First-principles data

Pt3Re deposited on a-ZrO2
functional: r²SCAN
remark: a learned potential made the glass; this method failed a lab check: effective work function on HfO₂
effective work function: 4.857 eV